Computed values

Q: What does DFT-r2SCAN give for CaCoAsH (space group P4/nmm)?
A: The crystal density is 4.89 g/cm^3, the ΔE vs. competing phases is 7 meV atom⁻¹, the atomisation energy per atom is 3.68 eV/atom and the total DOS at the Fermi energy is 0.29 per eV per atom.

Q: What does r²SCAN+U+V give for Rb₂MnPdF₆ (space group Fm3̄m) (element: Pd)?
A: The mean U_LR (r2SCAN) is 4.67 eV and the average intersite interaction V with the ligands from r2SCAN linear-response theory is 1.47 eV.

Q: What does DFT-r2SCAN give for LaBeB (space group P-6m2)?
A: The net spin moment is 0.05 μB/atom.

Q: What does r²SCAN+U+rVV10 give for RbMnO₂ (space group P2₁/m)?
A: The crystal density is 4.65 g/cm^3 and the ΔE vs. competing phases is 48 meV atom⁻¹.

Q: What does DFT-r2SCAN give for RbKTbNbO₅ (space group P4/nmm)?
A: The crystal density is 5.16 g/cm^3 and the ΔE vs. competing phases is 29 meV atom⁻¹.

Q: What does DFT-r2SCAN give for CeOs5B3 (space group Pm)?
A: The bulk modulus B0 is 273 GPa.

Task: estimate the r²SCAN+U result for Cr₂V₈O₁₁ (space group P1̄).
Answer: mean atomic volume 10.2 Å³/atom

Q: What does r²SCAN+U+rVV10 give for ordered CoI₀.₅BrCl₀.₅ (space group P222₁)?
A: The mean atomic volume is 29.9 Å³/atom.

Q: What does DFT-HSE06 give for TlAuI₂ (space group I4/mcm)?
A: The formation energy is -0.44 eV/atom.

Q: What does DFT-r2SCAN give for B2 RhGa?
A: The crystal density is 10.59 g/cm^3, the ΔE vs. competing phases is -59 meV atom⁻¹, the atomisation energy per atom is 4.87 eV/atom and the total DOS at the Fermi energy is 0.30 per eV per atom.

Q: What does r²SCAN+U give for Li2Lu2FeO5 (space group Cm)?
A: The mean atomic volume is 11.2 Å³/atom.

Task: estimate the DFT-PBE result for YHfNbO₆ (space group P312).
Answer: crystal density 6.28 g/cm^3, ΔE vs. competing phases 78 meV atom⁻¹ and atomisation energy per atom 7.23 eV/atom